Simulation summary

* substitutional S at the Mo site 4.1 Å below the Si-terminated Mo3Si(110) surface: rev-vdW-DF2 vertical position of S above the clean surface's outermost atoms -4.05 Å, distance of S from the ideal lattice position 0.69 Å, nearest-neighbor S–Mo distance 2.36 Å, nearest-neighbor S–Si distance 2.43 Å, QTAIM charge of S -0.96 e, maximum host-atom displacement 0.28 Å
* substitutional S on the Rh site 3.3 Å below the Si-terminated (011) surface of MnP-type RhSi, unit cell with b < a < c: rev-vdW-DF2 vertical position of S above the clean surface's outermost atoms -3.37 Å, distance of S from the ideal lattice position 0.65 Å, nearest-neighbor S–Si distance 2.22 Å, nearest-neighbor S–Rh distance 2.39 Å, QTAIM charge of S -1.12 e, maximum host-atom displacement 0.38 Å
* S in place of one Al atom 4.2 Å below the Al/Ni-terminated NiAl(110) surface: rev-vdW-DF2 vertical position of S above the clean surface's outermost atoms -3.98 Å, distance of S from the ideal lattice position 0.21 Å, nearest-neighbor S–Ni distance 2.31 Å, nearest-neighbor S–Al distance 2.77 Å, QTAIM charge of S -0.68 e, maximum host-atom displacement 0.09 Å
* one S atom replacing one Si atom 2.7 Å under the Si-terminated (011) face of IrSi, unit cell with b < a < c: rev-vdW-DF2 vertical position of S above the clean surface's outermost atoms -2.66 Å, distance of S from the ideal lattice position 0.21 Å, nearest-neighbor S–Ir distance 2.33 Å, nearest-neighbor S–Si distance 2.83 Å, QTAIM charge of S -0.23 e, maximum host-atom displacement 0.28 Å
* S in place of one Ru atom 0.2 Å below the Ru/Si-terminated CsCl-type RuSi(110) surface, S relaxes off the site: rev-vdW-DF2 vertical position of S above the clean surface's outermost atoms 1.43 Å, distance of S from the ideal lattice position 2.23 Å, nearest-neighbor S–Si distance 2.10 Å, nearest-neighbor S–Ru distance 2.38 Å, QTAIM charge of S -0.90 e, maximum host-atom displacement 0.22 Å
* substitutional S at a top-layer Si site of Ni/Si-terminated NiSi(111), unit cell with b < a < c: rev-vdW-DF2 vertical position of S above the clean surface's outermost atoms 0.12 Å, distance of S from the ideal lattice position 0.19 Å, nearest-neighbor S–Ni distance 2.24 Å, nearest-neighbor S–Si distance 2.68 Å, QTAIM charge of S -0.52 e, maximum host-atom displacement 0.13 Å
* S in place of one W atom 4.6 Å below the W(100) surface: rev-vdW-DF2 vertical position of S above the clean surface's outermost atoms -4.16 Å, distance of S from the ideal lattice position 0.48 Å, nearest-neighbor S–W distance 2.45 Å, QTAIM charge of S -0.87 e, maximum host-atom displacement 0.07 Å
* interstitial S in the subsurface of Al/Sc-terminated Al3Sc(111), 1.1 S nm⁻², minimum-energy site for 2.15 Å ≤ depth ≤ 4.3 Å: rev-vdW-DF2 (remark: metastable, as a structure with a displaced host atom lies over 1 eV lower) vertical position of S above the clean surface's outermost atoms -3.52 Å, nearest-neighbor S–Al distance 2.32 Å, nearest-neighbor S–Sc distance 2.46 Å, QTAIM charge of S -2.03 e
* substitutional S at the Ni site 0.7 Å below the Si-terminated NiSi2(111) surface, S displaced from the lattice site after relaxation: rev-vdW-DF2 vertical position of S above the clean surface's outermost atoms 1.19 Å, distance of S from the ideal lattice position 1.91 Å, nearest-neighbor S–Si distance 2.38 Å, QTAIM charge of S -0.97 e, maximum host-atom displacement 0.17 Å
* Al(111) slab with a single S-for-Al substitution at 2.4 Å depth, S displaced from the lattice site after relaxation: rev-vdW-DF2 vertical position of S above the clean surface's outermost atoms -1.73 Å, distance of S from the ideal lattice position 1.10 Å, nearest-neighbor S–Al distance 2.38 Å, QTAIM charge of S -1.60 e, maximum host-atom displacement 0.61 Å
* single S-for-Si substitution in the terminating Si plane of PtSi(011), unit cell with b < a < c: rev-vdW-DF2 (remark: metastable, as the impurity lies lower away from the site) vertical position of S above the clean surface's outermost atoms 0.12 Å, distance of S from the ideal lattice position 0.21 Å, nearest-neighbor S–Pt distance 2.42 Å, nearest-neighbor S–Si distance 2.89 Å, QTAIM charge of S -0.33 e, maximum host-atom displacement 0.08 Å
* S absorbed interstitially just under the (0001) surface of Ru, 1.7 S nm⁻², minimum-energy site for 2.15 Å ≤ depth ≤ 4.3 Å: rev-vdW-DF2 (remark: metastable, as a structure with a displaced host atom lies lower) vertical position of S above the clean surface's outermost atoms -2.98 Å, nearest-neighbor S–Ru distance 2.13 Å, QTAIM charge of S -0.42 e
* substitutional sulfur impurity on a host site 2.3 Å below the stepped (321) face of molybdenum: rev-vdW-DF2 vertical position of S above the clean surface's outermost atoms -2.85 Å, distance of S from the ideal lattice position 0.61 Å, nearest-neighbor S–Mo distance 2.29 Å, QTAIM charge of S -0.97 e, maximum host-atom displacement 0.70 Å
* atomic S on the Co/Si-terminated CoSi(100) surface, 1.3 S atoms/nm², most stable site: rev-vdW-DF2 vertical position of S above the clean surface's outermost atoms 1.38 Å, nearest-neighbor S–Si distance 2.15 Å, nearest-neighbor S–Co distance 2.18 Å, QTAIM charge of S -0.81 e
* Rh(111) slab with a single S-for-Rh substitution at 4.3 Å depth: rev-vdW-DF2 vertical position of S above the clean surface's outermost atoms -4.33 Å, distance of S from the ideal lattice position 0.54 Å, nearest-neighbor S–Rh distance 2.27 Å, QTAIM charge of S -0.25 e, maximum host-atom displacement 0.12 Å
* S in place of one Al atom in the top plane of the Al-terminated RuAl(100) surface: rev-vdW-DF2 vertical position of S above the clean surface's outermost atoms 0.03 Å, distance of S from the ideal lattice position 0.03 Å, nearest-neighbor S–Ru distance 2.36 Å, QTAIM charge of S -0.52 e, maximum host-atom displacement 0.12 Å
* subsurface S interstitial at the Si-terminated (112) surface of tetragonal MoSi2, 1.2 S nm⁻², minimum-energy site for 2.15 Å ≤ depth ≤ 4.3 Å: rev-vdW-DF2 (remark: metastable, as a structure with a displaced host atom lies over 1 eV lower) vertical position of S above the clean surface's outermost atoms -4.02 Å, nearest-neighbor S–Si distance 2.14 Å, nearest-neighbor S–Mo distance 2.22 Å, QTAIM charge of S -1.55 e
* subsurface S interstitial at the Si-terminated C54 TiSi2(111) surface, axes a < b < c, 1.5 S atoms/nm², most stable site up to 2.15 Å deep: rev-vdW-DF2 (remark: the clean surface is partly reconstructed; a host atom moved far off its site; metastable, as a structure with a displaced host atom lies lower) vertical position of S above the clean surface's outermost atoms -2.57 Å, nearest-neighbor S–Si distance 2.16 Å, nearest-neighbor S–Ti distance 2.34 Å, QTAIM charge of S -1.43 e
* one S atom filling a single W vacancy 3.1 Å beneath the Si-terminated (112) facet of tetragonal-phase WSi2, S displaced from the lattice site after relaxation: rev-vdW-DF2 vertical position of S above the clean surface's outermost atoms -2.35 Å, distance of S from the ideal lattice position 0.95 Å, nearest-neighbor S–Si distance 2.24 Å, nearest-neighbor S–W distance 2.53 Å, QTAIM charge of S -1.22 e, maximum host-atom displacement 0.46 Å
* S in place of one Pd atom 3.9 Å below the Pd(100) surface: rev-vdW-DF2 vertical position of S above the clean surface's outermost atoms -3.22 Å, distance of S from the ideal lattice position 0.67 Å, nearest-neighbor S–Pd distance 2.37 Å, QTAIM charge of S -0.13 e, maximum host-atom displacement 0.09 Å